DFT results

hydroxylated monoclinic ZrO2(-111), with 4.5 bridging OH per nm², surface Zr atom (bonded to 6 O, and to O of the adsorbate; 1.8 Å below the adsorbate-free surface's top heavy atom) beside intact adsorbed MoO2Cl2, coverage 0.75 per nm² by r2SCAN+rVV10 (remark: a bond of the surface opens) => smallest bonded Zr–O distance 2.02 angstrom, maximum Zr–O bond length 2.26 angstrom, interatomic distance of the Zr-O bond (substrate to adsorbate) 2.24 angstrom
amorphous SiC:H dielectric whose H atomic fraction is 42% (represented by Si₄₀C₄₄H₆₀), reaction Si-C + NH3 → Si-NH2 + H-C of one molecule with one Si-C bond, at one 1.91 Å bond picked for a low transition state and for a low product, with the attacked Si bonded to 1 H and 3 C, and the leaving C to 1 H and 3 Si at angles of 101°, 103° and 131° to the bond by PBE0-D3(BJ) on r2SCAN+rVV10 geometries (remark: not checked against measurements; the glass is a bond-switching model) => relative energy ΔE of the reactant complex (free gas + empty glass = 0) 0.01 eV
decomposition of adsorbed SiH₃SiHSiH₃ to adsorbed SiH₃SiH and adsorbed SiH₃ on Co/Si-terminated CoSi(100) by harmonic transition-state theory on rev-vdW-DF2 (remark: this method missed its lab check on barriers) => log10 of the rate constant of the forward reaction in s⁻¹ at 200 °C 2.8, log10 of the rate constant of the forward reaction in s⁻¹ at 300 °C 4.6, log10 of the rate constant of the forward reaction in s⁻¹ at 400 °C 5.8, log10 k_b (s⁻¹ per site, unit coverages) at 300 °C 8.3
amorphous SiO2 with 4.1 OH per nm², Cl atom (bonded to Mo; one of 4 alike) of intact adsorbed MoOCl4, coverage 0.69 per nm² by HSE06 ΔSCF on r2SCAN+rVV10 geometries (remark: its lab check passed, but had no case like this; one small patch, and a learned potential made the glass; the surface is metastable, as it has a lower form) => Cl 2p3/2 BE (vs. E_vac of the adsorbate-free surface, one-point calibration to experiment) 204.82 eV
bare NiSi(010), in the setting Pnma, whose b is the shortest axis, surface Si atom (bonded to 4 Ni and Si, and to C of the adsorbate; level with the adsorbate-free surface's top heavy atom) beside intact adsorbed HCOOH, coverage 0.89 per nm² by PBEsol ΔSCF on r2SCAN+rVV10 geometries (remark: its lab check passed, but had no case like this; the thin slab distorts; the surface is metastable, as it has a lower form) => binding energy of the Si 2p3/2 photoemission line (zero at the Fermi level, calibrated using one measured line) 99.41 eV, Si 2p3/2 chemical shift referenced to the substrate's own Si 2p3/2 line -0.35 eV
decomposition of adsorbed Co(CO)₂(NO) to adsorbed Co(CO)(NO) and adsorbed CO on Al/Co-terminated CoAl(110) by RPBE//rev-vdW-DF2 => transition-state energy relative to the adsorbed reactant 0.27 eV
gaseous CF3CH2OH⁺, doublet, cation of: 2,2,2-trifluoroethanol by ωB97X-D3(BJ) => energy of zero-point vibrations 1.538 eV
the gas-phase dissociation ZrCl3(OSiMe3)⁺ → ZrCl3 + OSiMe3⁺ (rearranged) by ωB97M-V//ωB97X-D3(BJ) (remark: not checked against measurements) => E_diss at 0 K 2.10 eV